At the r2SCAN level, Sr3PdAl3Ge2 in P-62m shows a formation enthalpy of -0.57 eV per atom.
At the r2SCAN level, ordered PbS0.5Se0.5 in I-42d shows a formation enthalpy of -0.44 eV per atom.
At the PBEsol level, Be2Li3NaS2Te2 in Cm shows a formation enthalpy of -0.90 eV per atom.
According to PBEsol, Ca4OPSb in I4mm has a formation enthalpy of -1.71 eV per atom.
According to LDA, AgAuO2Sn in C2/c (remark: doubtful: it includes the strain energy of another functional's geometry) has a formation enthalpy of -0.68 eV per atom.
According to MACE-MPA-0 (machine-learned potential), KNaNb2O6 in Pm (remark: doubtful) has a formation enthalpy of -2.59 eV per atom.
At the HSE06 level, Ga2GeLa4Si5 in C2 shows a formation enthalpy of -0.77 eV per atom.
At the PBEsol level, GePb in Imm2 shows a formation enthalpy of 0.25 eV per atom.